Simulation summary

With DFT-r2SCAN, we obtain for orthorhombic Mg₅Ca₃C₁₆ (space group No. 69) an electron effective mass of 0.47 electron masses.